First-principles data

Within AM05, Ba4N2HI [R-3m] (uniaxial strain ε = +1.5% along [0001]) is found to have an energy relative to the unstrained cell of 1.037 meV/atom and a uniaxial stress, positive in tension of 0.807 GPa.

stannite-type Cu2CdSiTe4 ((110) in-plane biaxial strain of +1%) was studied in r2SCAN, where its energy relative to the unstrained cell equals 1.714 meV/atom and its mean in-plane stress, positive in tension equals 0.973 GPa.

magnesium boron nitride (Mg3BN3) [P4/mmm] ((001) in-plane biaxial strain of -3%) was studied in PBEsol, where its energy relative to the unstrained cell equals 18.64 meV/atom and its mean in-plane stress, positive in tension equals -9.854 GPa.

Within rMS-RPBEl, SrMg3SnN4 [Cm] (+1.5% biaxial strain in the (001) plane) is found to have an energy relative to the unstrained cell of 2.720 meV/atom and a mean in-plane stress, positive in tension of 2.152 GPa.

Within PBEsol, AgTaO3 [C2/m] (-1.6% biaxial strain in the (010) plane) is found to have an energy relative to the unstrained cell of 4.103 meV/atom and a mean in-plane stress, positive in tension of -2.895 GPa.

alpha-cristobalite silica ((110) in-plane biaxial strain of +2%) was studied in non-SCC DFTB (tight binding), where its energy relative to the unstrained cell equals 1.494 meV/atom and its mean in-plane stress, positive in tension equals 0.886 GPa.

chalcopyrite cadmium tin arsenide ((100) in-plane biaxial strain of -1%) was studied in r2SCAN+rVV10, where its energy relative to the unstrained cell equals 1.268 meV/atom and its mean in-plane stress, positive in tension equals -0.730 GPa.

Within MEAM (force field), PdCu4 [I4/m] (+2.25% uniaxial strain along [001], other dimensions held) is found to have an energy relative to the unstrained cell of 3.506 meV/atom and a uniaxial stress, positive in tension of 4.090 GPa.

Within r2SCAN, Zr2N2Se [P6_3/mmc] ((0001) in-plane biaxial strain of -0.5%) is found to have an energy relative to the unstrained cell of 0.785 meV/atom and a mean in-plane stress, positive in tension of -1.686 GPa.

LaGe5 [Immm] ((100) in-plane biaxial strain of +0.75%) was studied in PET-OMat-S (machine-learned potential), where its energy relative to the unstrained cell equals 0.783 meV/atom and its mean in-plane stress, positive in tension equals 0.799 GPa.

Within PET-OMat-S (machine-learned potential), Sn4Se3Te [R-3m] (-0.75% biaxial strain in the (0001) plane) is found to have an energy relative to the unstrained cell of 0.449 meV/atom and a mean in-plane stress, positive in tension of -0.348 GPa.

α-tin [Fd-3m] ((110) in-plane biaxial strain of +0.5%) was studied in HSE06, where its energy relative to the unstrained cell equals 0.509 meV/atom and its mean in-plane stress, positive in tension equals 0.464 GPa.